Computed values

Crystal	Functional	Shortest bond from adsorbate Rh to surface Al [Å]	Shortest bond from adsorbate Rh to surface Rh [Å]	Longest Rh-C bond length within the adsorbate [Å]	C-H bond length within the adsorbate [Å]	C-C bond length within the adsorbate [Å]
Rh(CH2CHCH2) on the Al/Rh-terminated (110) surface of RhAl	rev-vdW-DF2	2.43	2.60	2.18	1.09	1.42